Simulation summary

* trigonal AlSnSbO₆ in No. 149: r2SCAN electron effective mass 0.27 m_e
* tetragonal LiZnPS₄ in No. 82: r2SCAN electron effective mass 1.22 m_e
* tetragonal LiMnAs in No. 129: r2SCAN+rVV10 electron effective mass 2.02 m_e
* orthorhombic Ca₂CdAs₂ in No. 36: r2SCAN electron effective mass 0.17 m_e
* tetragonal BiAsO₄ in No. 125: r2SCAN electron effective mass 0.44 m_e
* rhombohedral Mg₃TeO₆ in No. 148: r2SCAN electron effective mass 0.46 m_e
* KMn2AuP2 in I4mm: r2SCAN+rVV10 electron effective mass 0.34 m_e
* K3Au3P2 in R-3m: r2SCAN, without spin-orbit coupling electron effective mass 0.38 m_e
* trigonal YCuS₂ in No. 156: r2SCAN electron effective mass 0.83 m_e
* rhombohedral PbBr₂ in No. 166: r2SCAN+rVV10 electron effective mass 0.51 m_e
* rhombohedral ScIn₃O₆ in No. 146: r2SCAN electron effective mass 0.30 m_e
* tetragonal LuOI in No. 129: r2SCAN+D4 electron effective mass 2.02 m_e
* trigonal Mn₂Ga₂S₅ in No. 164: r2SCAN electron effective mass 0.27 m_e
* orthorhombic NaZnP in No. 62: r2SCAN electron effective mass 0.40 m_e
* orthorhombic Ag₂GeS₃ in No. 36: r2SCAN electron effective mass 0.20 m_e
* orthorhombic ordered Mg₀.₇₅Zn₀.₂₅O in No. 65: r2SCAN electron effective mass 0.34 m_e
* orthorhombic ZnSb₂O₄ in No. 23: r2SCAN+rVV10 electron effective mass 0.51 m_e
* PbV2O6 in P-31m: r2SCAN electron effective mass 2.04 m_e
* NaYGe2N4 in I-4: r2SCAN electron effective mass 0.35 m_e
* WO3 in P4/nmm: r2SCAN+D4 electron effective mass 0.29 m_e [observed: WO3 (P21/c): electron mass 0.9 m_e (298 K, approximate value)]
* tetragonal Tl₄SeCl₂ in No. 122: r2SCAN+rVV10 electron effective mass 0.33 m_e
* half-Heusler ZrIrAs in No. 216: r2SCAN+rVV10 electron effective mass 0.15 m_e
* orthorhombic InSeBr in No. 59: r2SCAN+rVV10 electron effective mass 0.55 m_e
* orthorhombic AgBiBr₄ in No. 74: r2SCAN+rVV10 electron effective mass 0.57 m_e
* trigonal SiAsH in No. 156: HSE06 with spin-orbit coupling where it matters electron effective mass 0.29 m_e
* orthorhombic BaCdO₂ in No. 63: r2SCAN electron effective mass 0.47 m_e
* ZrCl2 in P63/mmc: r2SCAN, without spin-orbit coupling electron effective mass 0.72 m_e
* orthorhombic K₃VO₄ in No. 31: r2SCAN electron effective mass 2.31 m_e
* monoclinic LaHgI₅ in No. 12: r2SCAN electron effective mass 1.07 m_e
* trigonal ZnSnTeO₆ in No. 149: r2SCAN electron effective mass 0.27 m_e
* Zn2TaN3 in Cmc21: r2SCAN electron effective mass 0.79 m_e
* monoclinic NaSbO₂ in No. 15: r2SCAN electron effective mass 0.52 m_e